We ran r2SCAN+U on rhombohedral ordered In0.5Al0.5CrO3 (#146) and found that its elastic stiffness C15 is -9.0 GPa. We ran r2SCAN on tetragonal Al4Ga3MgSr2 (#115) and found that its mean interband ε″ (800–2500 nm) is 28. We ran r2SCAN on tetragonal Sc2Ag2Sr3O5S2 (#139) and found that its Sc–O nearest-neighbor distance is 1.97 Å, its Sr–O nearest-neighbor distance is 2.54 Å and its Ag–S nearest-neighbor distance is 2.68 Å. When trigonal LaGeTeO6 (#149) is calculated with r2SCAN, the d ln M/d ln V is 0.15 and the hydrostatic bulk modulus is 138 GPa.